First-principles data

SiO$_{2}$(amorphous)/HfO$_{2}$(largely crystalline) with a layer of PrO_x
functional: r2SCAN with HSE06's opening
remark: a learned potential made the glass; 4f levels left out
calculated slab gap: 4.913 eV

amorphous SiO$_{2}$/largely crystalline HfO$_{2}$ stack with an Ga–Gd oxide layer, 50% Ga and 50% Gd
functional: r2SCAN with HSE06's opening
remark: a learned potential made the glass; 4f levels left out
calculated slab gap: 5.051 eV

amorphous SiO$_{2}$/largely crystalline HfO$_{2}$ stack with an In–Nd oxide layer, 50% In and 50% Nd
functional: r2SCAN with HSE06's opening
remark: a learned potential made the glass; 4f levels left out
calculated slab gap: 4.361 eV

amorphous SiO$_{2}$/largely crystalline HfO$_{2}$ stack with an U–B oxide layer, 75% U and 25% B
functional: r2SCAN with HSE06's opening
remark: a learned potential made the glass
calculated slab gap: 2.685 eV

amorphous SiO$_{2}$/largely crystalline HfO$_{2}$ stack with an B–In oxide layer, 50% B and 50% In
functional: r2SCAN with HSE06's opening
remark: a learned potential made the glass
calculated slab gap: 4.357 eV

amorphous SiO$_{2}$/largely crystalline HfO$_{2}$ stack with an Ba–Nd oxide layer, 50% Ba and 50% Nd
functional: r2SCAN with HSE06's opening
remark: a learned potential made the glass; 4f levels left out
calculated slab gap: 4.844 eV

amorphous SiO$_{2}$/largely crystalline HfO$_{2}$ stack with an Ca–P oxide layer, 75% Ca and 25% P
functional: r2SCAN with HSE06's opening
remark: a learned potential made the glass
calculated slab gap: 4.892 eV

amorphous SiO2/largely crystalline HfO2 with an oxide layer of 75% Ba and 25% Sr
functional: r2SCAN with HSE06's opening
remark: a learned potential made the glass
calculated slab gap: 4.607 eV